crystal  case  functional  remark  result
wurtzite ZnO doped with In (8.33% of cation sites), charge-compensated by cation vacancies (4.17% of cation sites)  fully relaxed, single Zn₄₂In₄O₄₈ SQS  HSE06 hybrid DFT  not checked against measurements  lattice constant a 3.288 angstrom; c-axis lattice constant 5.219 angstrom
bare TiN(100)  one impact of a neutral 50 eV Ar atom, incident along the normal, aimed at a point 0.1 Å from the highest atom, which is N, on a line that passes 0.10 Å from N at the top and 0.10 Å from Ti 2.2 Å below the top, slab at 0 K  r²SCAN molecular dynamics  not checked against measurements; one trajectory, not a mean  final kinetic energy of the scattered Ar atom 6.21 eV; fraction of incident energy retained by the reflected Ar 12.4 %; Ar reflection angle (from the surface normal) 14 degrees; lab-frame scattering angle of reflected Ar w.r.t. its incident direction 166 degrees
β-Si3N4(0001) with 6.0 NH2 and 6.0 NH per nm²  band of the Si-N stretch of NH bonded to Ru and Si (one mode per cell) at the reacting site after the step N-H* + RuCp2 → N-Ru(C5H5)* + CpH, 1.5 nm² cell  rev-vdW-DF2  such values missed their lab check in r2SCAN+rVV10; the product may have lower forms  harmonic vibrational frequency 860 cm⁻¹
gaseous SnMe3(CH2tBu)  name: trimethyl(neopentyl)tin  binary-encounter-Bethe (BEB) theory on G0W0 levels//ωB97X-D3(BJ)  not checked against measurements  electron-impact total ionization cross section (TICS) at 10 eV 0.107 Å²; electron-impact total ionization cross section (TICS) at 12 eV 1.13 Å²; electron-impact total ionization cross section (TICS) at 15 eV 4.17 Å²; electron-impact total ionization cross section (TICS) at 20 eV 11.2 Å²; electron-impact total ionization cross section (TICS) at 30 eV 20.8 Å²; electron-impact total ionization cross section (TICS) at 50 eV 28.0 Å²
reaction of Rh(CH₃O)Cl₂ with CH₃OH to form Rh(CH₃O)₂Cl and HCl in the gas phase  -  ωB97X-D3(BJ)  -  length of the newly formed Rh–O bond in the first product 1.81 angstrom; Rh-O Mayer BO (bond formed, product 1) 0.96; Hirshfeld charge q(Rh) in the first product 0.52 e; length of the newly formed H–Cl bond in the second product 1.28 angstrom; H–Cl Mayer bond order in the second product (new bond) 0.99
a-GaZnO (Ga:Zn = 1:5)  Ga atom (bonded to 4 O; 3.76 Å from the defect) at an O vacancy with one H 2.5 Å away (charge -1; as H on metal; the missing O was bonded to 1 Ga and 3 Zn; the metals nearest to the vacant site are Ga at 1.6 Å, Zn at 1.6 Å, Zn at 1.7 Å, Zn at 2.5 Å and Ga at 3.2 Å)  r2SCAN meta-GGA  such values missed their lab check; a learned potential made the glass; metals trap two of the electrons, and in HSE06 such forms are almost never as stable as charge +1  gallium-71 quadrupolar coupling C_Q -11.8 MHz; η (EFG) 0.76
an intermediate of the gas-phase ligand exchange Ni(dmap)2 + AlH3 → NiH(dmap) + AlH2(dmap)  singlet, with both the old and the new bonds, off the path; dmap: 1-dimethylamino-2-propoxide  ωB97X-D3(BJ)  spin-contaminated  d(Ni–N) for the bond broken by the reaction 1.99 angstrom; Mayer bond order of the Ni–N bond broken in the reaction 0.48; d(Al–H) for the bond broken by the reaction 1.74 angstrom; Mayer bond order of the Al–H bond broken in the reaction 0.39; r_Ni–H (bond formed during the reaction) 1.53 angstrom; MBO of the Ni–H bond that forms in the reaction 0.62
gaseous CrO2(OH)  name: hydroxodioxochromium  binary-encounter-Bethe (BEB) theory on G0W0 levels//ωB97X-D3(BJ)  not checked against measurements  electron-impact total ionization cross section (TICS) at 12 eV 0.0346 Å²; electron-impact total ionization cross section (TICS) at 15 eV 0.606 Å²; electron-impact total ionization cross section (TICS) at 20 eV 2.24 Å²; electron-impact total ionization cross section (TICS) at 30 eV 4.67 Å²; electron-impact total ionization cross section (TICS) at 50 eV 7.13 Å²; electron-impact total ionization cross section (TICS) at 70 eV 8.04 Å²